Calculated properties

- VNi12CuZn2(114) surface in No. 123: r2SCAN meta-GGA E_vac − EF 4.94 eV
- W4B3(001) surface in No. 12: r2SCAN meta-GGA E_vac − EF 4.66 eV
- LaGa6(021) surface in No. 12: r2SCAN meta-GGA E_vac − EF 4.04 eV
- MgMnN2 in I-42d, (110) surface: r2SCAN meta-GGA E_vac − EF 4.29 eV
- ZrFeGe2(100) surface in No. 55: r2SCAN meta-GGA E_vac − EF 3.90 eV
- LiCa2AlSi2(010) surface in No. 26: r2SCAN meta-GGA E_vac − EF 2.25 eV
- Fe12CN2(010) surface in No. 15: r2SCAN meta-GGA E_vac − EF 3.85 eV
- Th2Cu3Ag in P6/mmm, (20-21) surface: r2SCAN meta-GGA E_vac − EF 3.51 eV
- LaCdSb2(111) surface in No. 129: r2SCAN+rVV10 E_vac − EF 3.93 eV
- Ra6AgS5(114) surface in No. 11: r2SCAN+rVV10 E_vac − EF 1.91 eV
- AlTi6O3 in P63/mmc, (10-12) surface: DFT (PBEsol) E_vac − EF 3.65 eV
- HfZrOs4Si2(112) surface in No. 123: r2SCAN meta-GGA E_vac − EF 4.35 eV
- Na5Ta12N20(51-3) surface in No. 12: r2SCAN meta-GGA E_vac − EF 3.03 eV
- Y5As4Te(105) surface in No. 71: r2SCAN+rVV10 E_vac − EF 3.40 eV
- Ni2Mn2Th5N9(105) surface in No. 139: r2SCAN+rVV10 E_vac − EF 3.27 eV
- Ca3Pt2(001) surface in No. 12: r2SCAN meta-GGA E_vac − EF 2.50 eV